Calculated properties

With r2SCAN+rVV10, we obtain for the reaction O-H* + HfCp(NMe2)3 → O-Hf(C5H5)(NMe2)2* + HNMe2 (HfCp(NMe2)3 = (cyclopentadienyl)tris(dimethylamido)hafnium) at a full inhibitor layer of 1,2,4-triazole (bound by triazole + OH* → C2H2N3* + H2O; 3.4 per nm²), less one molecule per cell, on amorphous SiO2 with 4.1 OH per nm² (1.45 nm² cell) (remark: not checked against measurements; one patch of a glass that a learned potential made; the slab has a lower form) a ΔE, separated reactants → adsorbed products of -1.71 eV and an energy of the separated products relative to the separated reactants of -0.84 eV.

With HSE, we obtain for CaGa$_2$Al$_2$ (space group I4/mmm) (r2SCAN structure) a resistivity–mean free path product for transport along a, constant-λ approximation of 15.2 ×10⁻¹⁶ Ω m², a product of bulk resistivity and electron mean free path for current along c, with constant mean free path of 32.6 ×10⁻¹⁶ Ω m² and a resistivity × mean free path (constant MFP, based on direction-averaged conductivity) of 18.5 ×10⁻¹⁶ Ω m².

With HSE06 on r2SCAN+rVV10 geometries, we obtain for a free-standing (0001) film of 2 cation layers cut from wurtzite (P63mc) ZnO (2×2 cell, with 2 × (F⁻ added on the positive face and H⁺ added on the negative face) per 36 Å² cell) (remark: not checked against measurements; sensitive to the arrangement of H; the k-mesh can miss a band edge) an EA (bulk band edge, positive polar face) of 5.14 eV and an electron affinity χ of the negatively poled surface, referenced to the bulk conduction band minimum of 3.53 eV.

Calculations on thermal ALD cycle Rh(CH$_2$CHCH$_2$)(CO)$_2$/purge/O$_2$/purge/NH$_3$/purge for Rh growth on Rh(111) (doses: 10 Pa for 2 s then 100 Pa for 10 s then 100 Pa for 10 s, with 5 s purges) with a mean-field microkinetic model on RPBE//rev-vdW-DF2 (worse than guessing on published processes) (remark: this model missed its lab check; depends on steps whose barriers are unknown; the model has no sink for the precursor's carbon, so any that stays limits growth; unlimited, CVD-like growth from an endless supply of gas, with solid C favoured) yield a net per-cycle Rh growth at 300 °C of 67 atoms/nm².

With harmonic transition-state theory on r2SCAN+rVV10//rev-vdW-DF2, we obtain for the reaction OH* → H* + O* on Ni/Si-terminated NiSi(010) (axes b < a < c) (remark: the same calculation in rev-vdW-DF2 missed its lab check on barriers) a log10 k$_{fwd}$ (s⁻¹) at 200 °C of 1.7, a log10 k$_{fwd}$ (s⁻¹) at 300 °C of 3.5, a log10 k$_{fwd}$ (s⁻¹) at 400 °C of 4.9 and a log10(k$_{rev}$/s⁻¹) at 300 °C, per site at unit coverages of -1.3.

With r2SCAN on r2SCAN+rVV10 geometries, we obtain for La-for-Hf substitution at the (100)-plane 180° ferroelectric domain wall in o-phase (Pca2_1) HfO$_2$ (with the tetragonal pattern reversed and the polar layers in register, charge -1, defect at (0, 0, 0) of the non-polar parent's cell, one defect per 51 Å² of wall, wall moving with oxygen crossing the cation plane) (remark: not checked against measurements) an activation energy for motion of an equal area of pristine domain wall of 0.090 eV.

Calculations on a Cl atom (bonded to Si) of gaseous chlorosilane (SiH3Cl) (isolated molecule) with r2SCAN on r2SCAN+rVV10 geometries yield a Cl Bader charge (ground state) of -0.77 e and a Q$_{Bader}$ of Cl (final state, incl. core-hole charge) of 0.05 e.

With HSE06 on r2SCAN geometries, we obtain for a Zn atom (bonded to 4 O; 3.44 Å from the defect) at an O vacancy holding one H (charge +1; as H on metal; the missing O was bonded to 1 In, 1 Ga and 2 Zn; nearest metals In at 1.9 Å, Zn at 2.0 Å, Zn at 2.1 Å, Ga at 2.2 Å and Ga at 3.6 Å) in amorphous In-Ga-Zn-O (In:Ga:Zn = 2:1:1) (remark: such values missed their lab check; a learned potential made the glass) a zinc-67 quadrupolar coupling C_Q of 16.0 MHz.

With transition-state theory on r2SCAN+rVV10, we obtain for H2 adsorbed on a full inhibitor layer of aniline (bound by aniline + OH* → C6H6N* + H2O; 2.3 per nm²) on hydroxylated m-ZrO$_2$(-111) surface (4.5 bridging OH/nm²) (1.33 nm² cell, gas at 10 Pa) (remark: this method missed its lab check on layers' densities and losses) a log10 of the equilibrium fractional coverage by the intact molecule at 250 °C, ignoring reactions of -7.9.

With DFT-LDA, we obtain for layer-ordered wurtzite AlN with Sc on 33.3% of cation sites, filling one basal plane after the next adjacent one (stress-free, Al32Sc16N48 cell) a longitudinal sound velocity v$_{33}$^D of 9.12 km/s.

With rev-vdW-DF2//r2SCAN+rVV10, we obtain for N$_2$ on am-Al$_2$O$_3$ with a surface OH concentration of 7.2×10¹⁴ cm⁻² (coverage 0.90 per nm², intact) (remark: not checked against measurements; one small patch, and a learned potential made the glass; the surface is metastable, as it has a lower form) a binding energy to the surface (negative if bound) of -0.18 eV.

With scalar-relativistic CCSD(T), we obtain for the isolated neutral Br–Sn diatomic system (lowest electronic state found, head-on collision, by centre-of-mass energy) (remark: not checked against measurements) a distance of closest approach r$_0$ at E = 1000 eV of 0.673 Å and a distance of closest approach r$_0$ at E = 3000 eV of 0.4743 Å.

With r2SCAN on r2SCAN+rVV10 geometries, we obtain for the reaction Si-H + H2 → Si-H + H2 of one molecule with one Si-H bond in hydrogenated amorphous silicon carbonitride (SiCN:H) with 39% H (modelled as Si36N22C28H54) (at one 1.49 Å bond picked for a low transition state, with the attacked Si bonded to 1 H, 2 N and 1 C, and the leaving H to 1 Si) (remark: the same calculation in r2SCAN+rVV10 missed its lab check on reaction energies; the glass is a bond-switching model; an exchange, so it measures only a rearrangement of the glass) a ΔE$_r$ (free gas + empty glass → reacted glass + free gaseous byproduct, < 0 if favorable) of 0.00 eV.

With rev-vdW-DF2, we obtain for CCHCHO adsorbed on Ru(0001) a shortest C–Ru bond length between adsorbate and surface of 1.99 Å, a shortest O–Ru bond length between adsorbate and surface of 2.09 Å, a longest intra-adsorbate C-C bond length of 1.44 Å, a largest C-H bond length inside the adsorbate of 1.11 Å and a carbon–oxygen bond length in the adsorbate of 1.27 Å.

Calculations on a C atom (in C4H10Al; bonded to 3 H and C; C-C 1.53 Å) of reacted AlEt3 (split into C4H10Al (on O) and C2H5 (on Ga)) on amorphous InGaZnO4 with 6.9 OH per nm² (coverage 0.86 per nm²) with r2SCAN+rVV10 (remark: one small patch, and a learned potential made the glass; the surface is metastable, as it has a lower form; other products may be lower) yield a bond distance R(C–H) of 1.09 Å and a Δz above the uppermost heavy atom of the adsorbate-free surface of 2.1 Å.

With r2SCAN with HSE06 band edges, we obtain for Bi-site Sn in orthorhombic strontium bismuth tantalate (space group Cmc2$_1$) (remark: this method missed its lab check on levels) a zero-phonon line for hole capture in charge state -1 of 2.22 eV, a structural relaxation energy after a defect of charge -1 captures a hole of 1.17 eV, a mean phonon energy ħω for hole capture at q = -1 of 43 meV, a lower-bound estimate of the Huang–Rhys parameter S for hole trapping in charge state -1 of 27.5, a classical activation barrier to radiationless hole capture at a centre of charge -1 of 0.23 eV and a full width at half maximum of the emission band at 300 K for hole capture at charge -1 of 0.64 eV.

With scalar-relativistic MP2, we obtain for the isolated neutral Se–W diatomic system (lowest electronic state found, relative to the separate atoms) (remark: not checked against measurements; lacks spin-orbit coupling, which matters here) an interaction potential at an internuclear distance of 1.6 Å of 8.164 eV and an interaction potential at an internuclear distance of 1.8 Å of -0.461 eV.

With r2SCAN+rVV10+SOC, we obtain for adsorbed Y atom (Y_ad) on free-standing monolayer 1T-SnS$_2$ (remark: a shallow level, mostly set by the cell's size; depends on the cell's size; such values missed their lab check) a transition level ε(0/+) measured from the VBM of 1.57 eV, a transition level ε(0/+) measured down from the CBM of 0.38 eV and a defect level ε(+1/0) with respect to the vacuum level of -5.54 eV.

Calculations on InMe3 adsorbed on Si(100)-(2×1), with one OH and one H on each dimer, and every OH on the same side of the row (coverage 0.85 per nm², intact) with r2SCAN+rVV10 (remark: not checked against measurements) yield a binding energy to the surface (negative if bound) of -0.91 eV.

Calculations on a silicon dangling bond with three silicon neighbors after hydrogen addition, close to the interface of Al$_2$O$_3$ with Si(001) (0.6 Å into the Si from interface 2, the lower (001) face of Si against Al2O3) with HSE (remark: one site in one model; a lower structure may be missing; this method missed its lab check) yield a reaction energy ΔE for passivation with a reservoir of H$_2$ molecules (Fermi level in the middle of the silicon band gap, negative when exothermic) of -1.21 eV.

Calculations on a-InGaZnO (In:Ga:Zn = 1:4:1) with one O atom replaced by N (at an O site originally bonded to Ga at 1.81 Å, Ga at 1.91 Å, In at 2.12 Å, Fermi level at the conduction band minimum, against ½N2 and ½O2) with DD-PBE0 (remark: a learned potential made the glass; not checked against measurements, and a related check on crystals missed; one site in one model) yield a ΔE$_f$ (charge +1) of 6.10 eV and a ΔE$_f$ (charge -1) of 3.00 eV.

Calculations on the formation of [Co(HO$_2$)(H$_2$O)$_5$]⁺ from [Co(H$_2$O)$_6$]²⁺ and HO$_2$⁻ with release of H$_2$O in aqueous solution (ligand, in any protonation state: peroxide) with LC-ωPBE-D3(BJ)/SMD//B3LYP-D4 with no outer waters (remark: the same calculation in ωB97M-V/SMD missed its lab check; the method's mean absolute error on like measurements is 8.8 log units) yield a log10 of the association constant at 25 °C of 11.1.

With optB86b-vdW, we obtain for a stack of α-In2Se3-type In2S3 (fourfold side up), α-In2Se3-type In2S3 (fourfold side up) and α-In2Se3-type In2S3 (fourfold side down) (bottom to top) in AcBbA BaCcB CaAbC stacking (sites lettered from the bottom, anions in capitals) (remark: not checked against measurements; rough, as the gap is nearly or fully closed) an areal binding energy per interlayer interface of 19.30 meV Å⁻², a Δφ (electrostatic potential in vacuum, above minus below) of 1025.8 mV and an out-of-plane 2D polarisation (positive upwards) of 9.083 pC/m.

With dielectric-dependent r2SCAN hybrid on r2SCAN geometries, we obtain for Al on Ge's site at the 90° Shockley partial in Ge (space group Fd-3m) (Burgers vector 1/6⟨112⟩, line along ⟨110⟩, glide plane (111), core structure: glide set, with the double-period reconstruction, one defect per 16.1 Å of line) (remark: the same calculation in r2SCAN missed its lab check in Si; an electronic state is unsure) a defect–dislocation interaction energy at defect charge q = -1, with attraction counted as positive of 0.34 eV.

Calculations on a Zn atom (neighbours O at 1.95, 1.96, 1.98 and 2.14 Å; H at 1.73 Å; nearest metal Ga at 2.88 Å; 1.73 Å from the defect) at interstitial H (charge 0; as H on metal; nearest metals Zn at 1.7 Å, In at 2.6 Å, In at 2.7 Å, Zn at 3.0 Å and Ga at 3.0 Å) in amorphous In-Ga-Zn-O (In:Ga:Zn = 3:1:2) with r²SCAN (remark: a learned potential made the glass; the structure isn't a minimum in HSE06; this form is never the stable one in HSE06) yield a s-projected atomic spin population (PAW sphere) of -0.009 electrons, a p contribution to the atom's net spin in its projector augmented-wave (PAW) sphere of 0.018 electrons and a d spin density integrated over the atom's PAW sphere of 0.076 electrons.

Calculations on the gas-phase reaction TiMe4 → TiMe3 + Me with a collision-limit estimate on CCSD(T)//PBE0-D3(BJ) (remark: not checked against measurements) yield a log10 k$_∞$ (s⁻¹), upper bound, 200 °C of -10.9, a log10 k$_∞$ (s⁻¹), upper bound, 300 °C of -5.8 and a log10 k$_∞$ (s⁻¹), upper bound, 400 °C of -2.2.

Calculations on a Si atom (bonded to O and 3 C) of intact adsorbed SiMe3(OMe) on hydroxylated monoclinic HfO2(-111), with 2.3 terminal OH and 2.3 bridging OH per nm² (coverage 0.76 per nm²) with HSE06 ΔSCF on r2SCAN+rVV10 geometries (remark: not checked against measurements; at best metastable, as a reacted form is lower) yield a core-level Si 2p3/2 binding-energy shift (relative to Si bonded to O and 3 C in gaseous SiMe3(OMe)) of 0.26 eV.

Calculations on TiPtSi (space group Pnma) (r2SCAN structure, axes b < a < c) with r2SCAN + Boltzmann transport with a constant relaxation time (remark: this method missed its lab check on Hall coefficients for a constant mean free path; a component's sign depends on the scattering that is assumed) yield a low-field Hall coefficient R$_0$ for H ∥ a at T = 295 K of -32.1 ×10⁻¹⁰ m³/C, a 295 K ordinary Hall coeff. (low field, B along b, − for electrons, + for holes) of 51.2 ×10⁻¹⁰ m³/C, an ordinary Hall coefficient R$_0$ in the low-field limit (T = 295 K, H ∥ c, negative for electrons) of 3.99 ×10⁻¹⁰ m³/C and an ordinary Hall effect (OHE) coefficient averaged over orientations at 295 K (weak field, negative for electrons) of 7.72 ×10⁻¹⁰ m³/C.

Calculations on adsorbed SiF$_4$ on the NH-terminated TiN(111) surface, with NH groups occupying all of the next N positions (coverage 1.08 per nm², intact) with r2SCAN+rVV10 (remark: an idealized termination) yield a total Bader charge summed over the adsorbate atoms, net of nuclear charge of -0.03 e and an adsorption-induced work function change of 0.07 eV.

Calculations on the reaction In(CH3)3(g) + NH2* → NH(In(CH3)2)* + CH4(g) (exchange with a surface group; the two bonds swap partners) at a surface Ga atom on otherwise clean GaN(10-10) surface (a neighbouring N bears H, 1.32 nm² cell) with ωB97M-V//r2SCAN+rVV10 (remark: not checked against measurements; a lower path may exist; other bonds change too) yield a barrier height with respect to the start of the path of 2.20 eV, an energy of the transition state above the separated reactants of 0.23 eV and an energy barrier of the reverse surface reaction, from adsorbed products of 2.68 eV.

With DD-PBE0, we obtain for a-In-Zn-O (In:Zn = 1:2) containing an O_i defect (at a site where it rests at charge 0 as a peroxide ion, with O bonded to Zn at 1.97 Å, Zn at 2.08 Å, and O bonded to In at 2.13 Å, In at 2.23 Å, Zn at 2.42 Å) (remark: a learned potential made the glass; not checked against measurements, and a related check on crystals missed; a single hole may be bound too weakly; one site in one model) a transition level ε(−/0) measured down from the CBM of 0.50 eV, a transition level ε(2−/−) measured down from the CBM of 0.89 eV, a transition level ε(−/0) measured from the VBM of 2.23 eV and a transition level ε(2−/−) measured from the VBM of 1.84 eV.

With DFT-LDA, we obtain for wz-GaN:Ca,Si with 16.7% Ca and 16.7% Si as percentages of all cation sites (stress-free, one quasi-random Ga32Ca8Si8N48 cell) (remark: the same calculation in r2SCAN+rVV10 missed its lab check) an optical dielectric constant normal to the c-axis of 5.68 and an ε$_∞$ parallel to c of 5.78.